Calculated properties

Task: estimate the HSE06 result for actinium nickel manganese oxide (Ac3Ni2MnO9) in P-3m1, no. 164.
Answer: size of the largest magnetic moment inside any manganese atomic sphere 2.80 μ_B and size of the largest magnetic moment inside any nickel atomic sphere 1.46 μ_B

Q: What does r2SCAN give for the Ba-Pd-Al compound BaPd3Al5 in Cmcm, no. 63?
A: The elastic constant C44 is 26.8 GPa, the elastic constant C55 is 34.1 GPa and the elastic constant C66 is 47.3 GPa.

Q: What does r2SCAN give for Nb3CTe3 in P21/m, no. 11?
A: The mean interband ε″ (800–2500 nm) is 31.

Task: estimate the r2SCAN result for the 121Sb Mössbauer resonance in lithium aluminum antimonide (Li6AlSb3) in P21/m, no. 11.
Answer: ⟨δ⟩ relative to InSb 1.30 mm/s

Q: What does r2SCAN give for the Y-In-Sn compound Y2InSn2 in P4/mbm, no. 127?
A: The CIELAB lightness is 77, the CIELAB a* is 1, the color parameter b* is -5 and the C* is 5.

Q: What does r2SCAN give for the Sc-Ti-Cu compound Sc5TiCu6 in Immm, no. 71?
A: The width of the hyperbolic frequency range is 0.00 eV and the mean interband ε″ (800–2500 nm) is 31.

Q: What does r2SCAN give for eakerite (Ca2Al2SnSi6O18(OH)2·2H2O)?
A: The electron eff. mass (14° off the (100) normal) is 0.53 m_0, the electron effective mass me* along the b direction is 0.54 m_0 and the me* at 14° from c is 0.60 m_0.

Q: What does r2SCAN give for lanthanum gallium germanide (La3Ga4Ge4) in Immm, no. 71?
A: The width of the hyperbolic frequency range is 0.00 eV and the mean interband ε″ (800–2500 nm) is 47.